Q: What does DFT (r2SCAN) give for N substituting for Si in an off-center position in calcium disilicide (CaSi2) (space group R-3m) (6c silicon site, first neighbor another silicon atom 2.43 Å away) (remark: not checked against measurements; a host atom left its site as it relaxed)?
A: The ΔEf relative to the most stable N site (Ca-rich limit set by E_f = 0 for a native defect) is 1.79 eV, the ΔEf relative to the most stable N site (Si-rich limit set by E_f = 0 for a native defect) is 3.19 eV and the relative formation energy of N (most stable site = 0) at chemical potentials midway between the two limits is 2.49 eV.

Q: What does DFT-PBEsol give for the nitrogen interstitial in dihafnium silicide (Hf2Si) (space group I4/mcm) (remark: not checked against measurements)?
A: The ΔEf relative to the most stable N site (Hf-rich limit set by E_f = 0 for a native defect) is 0.38 eV, the ΔEf relative to the most stable N site (Si-rich limit set by E_f = 0 for a native defect) is 0.00 eV and the relative formation energy of N (most stable site = 0) at chemical potentials midway between the two limits is 0.00 eV.